First-principles data

r²SCAN + T-matrix and Boltzmann transport gives Br on Ge's site in zinc-blende GeSi [F-43m] (ordered model, charge +1, no free-carrier scattering, 1e20 defects/cm³) (remark: this method missed its lab check on dopants that give free carriers; rough, as its electronic state depends on the k-points; the real, disordered material conducts heat much less well; rough, as an atom is too loosely held to be harmonic) a mean phonon-defect scattering rate at 0.5 THz (force-constant perturbation only) of 0.075 ns⁻¹, a mean phonon-defect scattering rate at 1 THz (force-constant perturbation only) of 1.4 ns⁻¹, a mean phonon-defect scattering rate at 1.5 THz (force-constant perturbation only) of 32 ns⁻¹, a mean phonon-defect scattering rate at 2 THz (force-constant perturbation only) of 110 ns⁻¹, a mean phonon-defect scattering rate at 3 THz (force-constant perturbation only) of 95 ns⁻¹ and a mean phonon-defect scattering rate at 4 THz (force-constant perturbation only) of 100 ns⁻¹.